Simulation summary

| formula | space group | case | theory | remark | principal ¹⁷⁷Hf hyperfine value (smallest in size) [MHz] | principal ¹⁷⁷Hf hyperfine value (middle in size) [MHz] | principal ¹⁷⁷Hf hyperfine value (largest in size) [MHz] |
|---|---|---|---|---|---|---|---|
| ordered Hf0.5Zr0.5O2 | Pc | scandium incorporated on the hafnium sublattice (ScHf), polar orthorhombic phase, Hf and Zr in alternate (001) planes, charge 0, spin 1/2, about C1 symmetry, nucleus: Hf with 7 O at 2.03 to 2.25 Å, 2.25 Å from the atom with the most spin | HSE06 hybrid DFT | a lower, rearranged state exists; the isotropic part lacks core polarization | -13.8 | -14.9 | -16.5 |
| polar orthorhombic hafnium oxide | Pca21 | silicon–scandium defect pair (SiHf–ScHf), charge -2, spin 1/2, about C1 symmetry, nucleus: Hf with 7 O at 2.09 to 2.23 Å, 3.32 Å from the atom with the most spin | HSE06 hybrid DFT | the electron may be partly the host's own; the isotropic part lacks core polarization | 7.01 | 7.09 | 8.87 |